Calculated properties

| Compound | Space group | Method | Remark | ΔH_mix relative to FeCo2In4 (I4/mmm) and FeCo2Ga4 (I4/mmm) [meV/atom] |
|---|---|---|---|---|
| orthorhombic FeCo2In2Ga2 | Fmmm, no. 69 | r2SCAN | doubtful: the reference from which the result counts may be unsound | 41.92 |
| monoclinic FeCo2InGa3 | C2/m, no. 12 | r2SCAN | doubtful: the reference from which the result counts may be unsound | 38.29 |